crystal	space group	method	absorption of a small sphere in water (400 to 700 nm) [μm²/μm³]	absorption of a small sphere in water (700 to 1350 nm) [μm²/μm³]
Pd2In3	P-3m1, no. 164	r²SCAN	16	6.2
Y5Au2Sn	I4/mcm, no. 140	r²SCAN	24	6.6
ScRu2RhC	P4/mmm, no. 123	r²SCAN	7.9	4.6
MgCu4	I4/m, no. 87	r²SCAN	31	0.95